Computed values

At the PBE level, orthorhombic HfZrO4 [#59] shows a ΔE_f of -3.4 eV atom⁻¹.

According to PBE, tetragonal Ba2TiNbO6 [#123] (remark: doubtful: it includes the strain energy of another functional's geometry) has a ΔE_f of -3.1 eV atom⁻¹.

At the PBE level, tetragonal PrCo9Si4 [#140] shows a ΔE_f of -0.5 eV atom⁻¹.

According to PBE, monoclinic La2YScO6 [#6] has a ΔE_f of -3.4 eV atom⁻¹.

According to r2SCAN, monoclinic TiNiGe2Si2 [#5] has a ΔE_f of 0.0 eV atom⁻¹.

According to PET-OMat-S (machine-learned potential), tetragonal Fe3Co2Pd [#123] has a ΔE_f of 0.0 eV atom⁻¹.

At the PET-OMat-S (machine-learned potential) level, trigonal Re2S3Te [#156] (remark: doubtful: it includes the strain energy of another functional's geometry) shows a ΔE_f of -0.1 eV atom⁻¹.

According to PBEsol, orthorhombic Sc3Ga2N5 [#71] has a ΔE_f of -1.3 eV atom⁻¹.

At the PBE level, orthorhombic BaSnTi2O6 [#38] shows a ΔE_f of -2.7 eV atom⁻¹.

According to revPBE, orthorhombic MnFeNi2 [#47] (remark: doubtful: it includes the strain energy of another functional's geometry) has a ΔE_f of 0.0 eV atom⁻¹.

At the PBE+U level, NaLi2FeO3 [P42/mnm] shows a ΔE_f of -1.8 eV atom⁻¹.

According to r²SCAN+rVV10, monoclinic In4B2As3Sb3 [#5] (remark: doubtful: it includes the strain energy of another functional's geometry) has a ΔE_f of 0.0 eV atom⁻¹.